DFT results

| Compound | System | Functional | Remark | Highest harmonic wavenumber of the defect's atoms, with the host held [cm-1] | Bader charge of that Cl [e] |
|---|---|---|---|---|---|
| one Cl atom replacing one O atom in a-InGaZnO4 | charge +1, as a chloride ion, with Cl bonded to Zn at 2.29 Å, Zn at 2.59 Å, Zn at 2.59 Å | DFT (r2SCAN) | a learned potential made the glass | 297 | -0.68 |